Simulation summary

DFT-LDA run on β-cristobalite SiO₂ [I4̄2d] finished: shear modulus (Hill average) = 26.98 GPa, Young's modulus (Hill average) = 61.33 GPa, elastic constant C11 = 73.66 GPa, elastic constant C12 = -25.09 GPa, elastic constant C13 = 25.81 GPa [experiment: SiO2 (amorphous): shear modulus = 32 GPa (293 K); SiO2 (amorphous, vitreous): Young's modulus = 73 GPa (298 K)]
PET-OMAD-S (machine-learned potential) run on Hf3TaBi2As2 [P3m1], on the lattice of Hf3ZrBi2As2 finished: shear modulus (Hill average) = 45.67 GPa, Young's modulus (Hill average) = 119.4 GPa, elastic constant C11 = 137.9 GPa, elastic constant C12 = 73.51 GPa, elastic constant C13 = 90.94 GPa, elastic constant C33 = 145.7 GPa
r2SCAN+D3(BJ) run on face-centered cubic Rn, initial structure: R3̄m finished: shear modulus (Hill average) = 1.96 GPa, Young's modulus (Hill average) = 4.90 GPa, elastic constant C11 = 4.80 GPa, elastic constant C12 = 2.50 GPa, elastic constant C44 = 2.80 GPa
MACE-MPA-0+D3(BJ) (machine-learned potential) run on trigonal ordered GaTe₀.₅Se₀.₅ [P3̄m1], ordered, space group P3̄m1, 17% unlike pairs finished: shear modulus (Hill average) = 19.06 GPa, Young's modulus (Hill average) = 47.94 GPa, highest zone-centre vibration of the computed cell = 271.1 cm⁻¹, energy relative to the P63mc order = -0.489 meV/atom, Poisson's ratio (Hill average) = 0.258
DFT (PBEsol) run on tetragonal K₂ZnH₄ [I4/mmm] finished: shear modulus (Hill average) = 17.95 GPa, Young's modulus (Hill average) = 43.29 GPa, elastic constant C11 = 51.73 GPa, elastic constant C12 = 19.99 GPa, elastic constant C13 = 11.91 GPa
PET-OMat-S (machine-learned potential) run on tetragonal WBO₄ [I4̄] (remark: doubtful: it relaxed to a cell whose proportions differ from the given one's by over 8%) finished: shear modulus (Hill average) = 17.89 GPa, Young's modulus (Hill average) = 41.11 GPa, elastic constant C11 = 65.79 GPa, elastic constant C12 = -29.06 GPa, elastic constant C13 = 17.58 GPa, elastic constant C33 = 42.87 GPa
PET-MAD-S 1.6 (machine-learned potential) run on CsSbH [C2/m] finished: shear modulus (Hill average) = 5.40 GPa, Young's modulus (Hill average) = 13.63 GPa, Poisson's ratio (Hill average) = 0.262, longitudinal speed of sound in a polycrystal = 2.050 km/s, transverse speed of sound in a polycrystal = 1.165 km/s, elastic Debye temperature = 117.3 K
MACE-MPA-0 (machine-learned potential) run on orthorhombic MgZnHfO₄ [Imma] finished: shear modulus (Hill average) = 68.15 GPa, Young's modulus (Hill average) = 176.3 GPa, Poisson's ratio (Hill average) = 0.294, longitudinal speed of sound in a polycrystal = 5.947 km/s, transverse speed of sound in a polycrystal = 3.214 km/s, elastic Debye temperature = 467.2 K
PET-OMat-S (machine-learned potential) run on orthorhombic CrAs₂ [Pnnm] (remark: not the ground state) finished: shear modulus (Hill average) = 66.08 GPa, Young's modulus (Hill average) = 165.2 GPa, energy relative to the C2/m structure = 26.42 meV/atom, Poisson's ratio (Hill average) = 0.250, longitudinal speed of sound in a polycrystal = 5.570 km/s, transverse speed of sound in a polycrystal = 3.215 km/s
PET-OMat-S (machine-learned potential) run on tetragonal AuGaS₂ [P4₂/m], lattice parameters set to AuAlS₂ values finished: shear modulus (Hill average) = 6.07 GPa, Young's modulus (Hill average) = 15.08 GPa, elastic constant C11 = 16.32 GPa, elastic constant C12 = -2.51 GPa, elastic constant C13 = 7.75 GPa, elastic constant C33 = 54.04 GPa
MACE-MPA-0 (machine-learned potential) run on monoclinic Al₄BAs₃Sb₂ [Cm] finished: shear modulus (Hill average) = 31.25 GPa, Young's modulus (Hill average) = 81.91 GPa, Poisson's ratio (Hill average) = 0.311, Vickers hardness (empirical estimate) = 4.718 GPa, longitudinal speed of sound in a polycrystal = 5.231 km/s, transverse speed of sound in a polycrystal = 2.741 km/s
SevenNet-l3i5 (machine-learned potential) run on tetragonal MnIr₇ [I4/mmm] finished: shear modulus (Hill average) = 136.8 GPa, Young's modulus (Hill average) = 361.1 GPa, highest zone-centre vibration of the computed cell = 225.2 cm⁻¹, Poisson's ratio (Hill average) = 0.320, longitudinal speed of sound in a polycrystal = 5.028 km/s, transverse speed of sound in a polycrystal = 2.588 km/s